Computed values

| Compound | Space group | Case | Method | Average isomer shift relative to CaSnO3 or SnO2 [mm/s] |
|---|---|---|---|---|
| YAg2Sn2 | P4/nmm | 119Sn Mössbauer spectrum | r2SCAN | 1.90 |
| SrAgSn2 | Cmcm | 119Sn Mössbauer effect | r2SCAN | 2.05 |
| LaCe2PbSn6 | Cmmm | 119Sn Mössbauer effect | r2SCAN | 2.31 |
| MgCdSn2P4 | I-4 | 119Sn Mössbauer effect | r2SCAN+rVV10 | 1.58 |
| SrPdSn3 | I4mm | 119Sn Mössbauer effect | r2SCAN | 2.20 |
| Ca2Pt4Sn3Sb | P-4m2 | 119Sn Mössbauer effect | r2SCAN | 1.68 |
| Mg4Pd5Sn4 | R3m | 119Sn Mössbauer effect | r2SCAN | 1.75 |
| BiInSn2S5 | Cmc21 | 119Sn Mössbauer effect | r2SCAN+rVV10 | 3.64 |
| LaIn2Sn2 | Cmcm | 119Sn Mössbauer spectrum | r2SCAN | 2.46 |
| Sr2NiRh3Sn4 | P-4m2 | 119Sn Mössbauer effect | r2SCAN | 1.74 |
| CaIrPdSn2 | P4/nmm | 119Sn Mössbauer effect | r2SCAN | 1.65 |
| BaSrSn2Bi | Imm2 | 119Sn Mössbauer effect | r2SCAN+rVV10 | 2.17 |
| La2Ir3AuSn4 | P-4m2 | 119Sn Mössbauer effect | r2SCAN | 1.57 |
| CaFeSn3 | I4mm | 119Sn Mössbauer effect | r2SCAN | 2.22 |
| Ca3Pd6Sn5 | Pmmn | 119Sn Mössbauer spectrum | r2SCAN | 1.84 |
| Cu6Zn3Sn3Se4S8 | Cm | 119Sn Mössbauer effect | r2SCAN | 1.73 |